Ba(SH)2 [P-3m1, trigonal]; r2SCAN+rVV10; CBM effective mass: 0.66 m_0
Na2CeMgTe4 [P2/m]; r2SCAN+rVV10; CBM effective mass: 46.00 m_0
strontium cobalt oxide (Sr2CoO4) [Cmce, orthorhombic]; r2SCAN+U; CBM effective mass: 5.20 m_0
Cs3K3CaBr8 [R-3m]; r2SCAN+rVV10; CBM effective mass: 0.44 m_0
GdSeBr [Pmmn, orthorhombic]; r2SCAN+rVV10; CBM effective mass: 5.50 m_0
LiAlSeS [Cc]; r2SCAN meta-GGA; CBM effective mass: 0.42 m_0
C12H16Cl4N2O6Pd [P-1, triclinic]; r2SCAN+rVV10; CBM effective mass: 3.30 m_0
barium indium niobium oxide (Ba2InNbO6) [Fm-3m, cubic]; r2SCAN meta-GGA; CBM effective mass: 2.50 m_0
sodium lithium platinum oxide (Na2Li6PtO6) [R-3, rhombohedral]; r2SCAN meta-GGA; CBM effective mass: 3.20 m_0
wurtzite BP; r2SCAN meta-GGA; CBM effective mass: 0.34 m_0; vs measured: BP (zincblende, F-43m): electron mass = 0.67 m_e (300 K)
Ra2PbSe3 [Immm]; r2SCAN+rVV10; CBM effective mass: 0.27 m_0
magnesium indium titanium oxide (MgIn2TiO6) [R3, rhombohedral]; r2SCAN meta-GGA; CBM effective mass: 0.50 m_0